Computed values

* InGaZnO4 (amorphous, low density, 4.75 g/cm³), O atom (bonded to 3 In; 2.66 Å from the defect) at an O vacancy holding one H (charge -1; as H on metal; the missing O was bonded to 3 In; nearest metals In at 1.6 Å, In at 1.9 Å, In at 2.1 Å, Zn at 3.0 Å and Zn at 3.3 Å): r2SCAN (remark: such values missed their lab check; a learned potential made the glass; it may ionize in a larger cell; metals trap two of the electrons, and in HSE06 such forms are almost never as stable as charge +1) quadrupole coupling C_Q of ¹⁷O -3.10 MHz, field-gradient asymmetry η 0.60